First-principles data

According to r2SCAN on r2SCAN+rVV10 geometries, a Cl atom (in Cl2Sb; bonded to Sb; one of 2 alike) of the adsorbed product of the step Si-H* + SbCl3 → Si-SbCl2* + HCl on 2×1-reconstructed Si(100) slab with both atoms of every dimer singly H-terminated (adsorbed at a surface density of 0.85 × 10¹⁴ per cm²) (remark: the product may have lower forms) has a Bader charge of Cl (ground state) of -0.56 e.